Computed values

With DFT-PBEsol, we obtain for monoclinic OsGaO4 (P2_1/c) (+0.5% equibiaxial strain in (100)) a density of states within about 0.4 eV of the Fermi energy of 0.561 states/eV per atom, an elastic strain energy of 0.609 meV/atom and a mean in-plane normal stress in the tension-positive convention of 2.045 GPa.
Calculations on Ga2Sn4BiAs (Aem2) (+3.6% biaxial strain in the (001) plane) with OFR2 yield a density of states within about 0.4 eV of the Fermi energy of 0.176 states/eV per atom.
Calculations on Ni2AgPb (P4/mmm) with DFT-r2SCAN yield a density of states within about 0.4 eV of the Fermi energy of 0.600 states/eV per atom, a G_Hill of 32.94 GPa, a modulus of elasticity (Hill average) of 91.16 GPa, a highest zone-center phonon frequency of the computed cell of 191.5 cm^-1, an energy difference ΔE with respect to the I4/mmm phase of 36.58 meV/atom and a Poisson's ratio (Voigt–Reuss–Hill average) of 0.384.
Calculations on trigonal CoNi3Ge2 (P3m1) (lattice fixed to that of PtNi3Ge2) with DFT-r2SCAN yield a density of states within about 0.4 eV of the Fermi energy of 0.589 states/eV per atom, a spin polarization P close to the Fermi level of -25.68 % and a maximum local spin moment of 1.478 μB.
With DFT-HSE06, we obtain for Ni6Al5Ga (Cmmm) a density of states within about 0.4 eV of the Fermi energy of 0.309 states/eV per atom.
Calculations on tetragonal ScNi2Si3 (I4/mmm) with MS1 yield a density of states within about 0.4 eV of the Fermi energy of 0.448 states/eV per atom.
With DFT-r2SCAN, we obtain for tetragonal ordered Hf0.5Zr0.5Pt6In (I4/mmm) (+4.5% equibiaxial strain in (110)) a density of states within about 0.4 eV of the Fermi energy of 0.447 states/eV per atom, an elastic strain energy of 44.38 meV/atom and a mean in-plane normal stress in the tension-positive convention of 9.125 GPa.
With optB88-vdW, we obtain for rhombohedral La8P3NS3 (R-3m) a density of states within about 0.4 eV of the Fermi energy of 0.611 states/eV per atom.
Calculations on trigonal PtTiNb2S8 (P3m1) (external pressure of 4.5 GPa) with r2SCAN+D3(BJ) yield a density of states within about 0.4 eV of the Fermi energy of 0.355 states/eV per atom.
Calculations on orthorhombic MnAl6 (-1.5% strain applied along the [001] axis) with DFT-PBEsol yield a density of states within about 0.4 eV of the Fermi energy of 0.346 states/eV per atom, an elastic strain energy of 1.565 meV/atom and a longitudinal stress in uniaxial tension (+) or compression (−) of -2.258 GPa.
Calculations on orthorhombic V6MnCo (Cmmm) (external pressure of 7.5 GPa) with DFT-PBEsol yield a density of states within about 0.4 eV of the Fermi energy of 0.821 states/eV per atom.
With DFT-HSE06, we obtain for tetragonal Co4Au (I4/m) (without spin polarization) a density of states within about 0.4 eV of the Fermi energy of 0.916 states/eV per atom.
Calculations on orthorhombic Ti3ZrC3 (Cmcm) (lattice fixed to that of Ti3VC3) with revTPSS yield a density of states within about 0.4 eV of the Fermi energy of 0.382 states/eV per atom.
Calculations on monoclinic TiNbSe2Te2 (C2/m) with vdW-DF2 yield a density of states within about 0.4 eV of the Fermi energy of 0.746 states/eV per atom.
With DFT-r2SCAN, we obtain for triclinic P9Se4S2 (P-1) (lattice fixed to that of As9Se4S2) a density of states within about 0.4 eV of the Fermi energy of 0.358 states/eV per atom.
With WC, we obtain for tetragonal Ba2CaCu2Tl2O8 (I4/mmm) (external pressure of 16 GPa) a density of states within about 0.4 eV of the Fermi energy of 0.154 states/eV per atom.
With r2SCAN+rVV10, we obtain for trigonal W2TiMoTe8 (P3m1) a density of states within about 0.4 eV of the Fermi energy of 0.229 states/eV per atom.
With SOGGA, we obtain for rhombohedral Mg2CdCo4O7 (R3m) a density of states within about 0.4 eV of the Fermi energy of 0.744 states/eV per atom, a spin polarization P close to the Fermi level of -72.98 % and a maximum local spin moment of 2.541 μB.
Calculations on trigonal ordered Cd2SnS0.5Te2.5 (P3m1) (lattice fixed to that of Pb4Sn2STe5) with optB88-vdW yield a density of states within about 0.4 eV of the Fermi energy of 0.182 states/eV per atom.
Calculations on tetragonal Mn5Pt4Au (P4/mmm) (without spin polarization) with MVS yield a density of states within about 0.4 eV of the Fermi energy of 1.761 states/eV per atom.
Calculations on monoclinic InCuO (P2_1/m) with WC yield a density of states within about 0.4 eV of the Fermi energy of 0.170 states/eV per atom.
With SCAN, we obtain for monoclinic Hg5Sn2S7 (C2/m) (external pressure of 2 GPa) a density of states within about 0.4 eV of the Fermi energy of 0.237 states/eV per atom.
Calculations on GeSnC (P2/c) with DFT-r2SCAN (remark: doubtful: the cells may differ in a second way, such as a distortion that only some of them made, so their differences needn't come from the stated change) yield a density of states within about 0.4 eV of the Fermi energy of 0.069 states/eV per atom.
Calculations on rhombohedral Ta4Cr3C7 (R3) (parallel (FM) spin order) with AM05 yield a density of states within about 0.4 eV of the Fermi energy of 0.537 states/eV per atom, a spin polarization P close to the Fermi level of 23.52 % and a maximum local spin moment of 1.314 μB.